DFT results

r²SCAN+rVV10 predicts that a monoclinic P21/c Hf$_{0.5}$Zr$_{0.5}$O$_2$ (001) film sandwiched between short-circuited Pt(110) electrodes (8 cation planes thick, ordered alloy, clamped to the polar phase's lattice, twofold axis a along the polar phase's long axis, fcc Pt strained to fit the film, abrupt single-domain model) (remark: not checked against measurements) has a lower principal strain of the electrode to fit the film (positive if tensile) of -5.7 % and a higher principal strain of the electrode to fit the film (positive if tensile) of -4.0 %. r²SCAN+rVV10 gives a short-circuited RhAl/PbZr$_{0.5}$Ti$_{0.5}$O$_3$/RhAl (001) heterostructure with Rh-terminated RhAl and with PbZr$_{0.5}$Ti$_{0.5}$O$_3$ in the tetragonal P4mm phase (17 cation planes thick, ending in (Zr,Ti)O2, ordered alloy, CsCl-type RhAl strained to fit the film, abrupt single-domain model) (remark: not checked against measurements) a lower principal strain of the electrode to fit the film (positive if tensile) of -5.2 % and a higher principal strain of the electrode to fit the film (positive if tensile) of -5.2 %.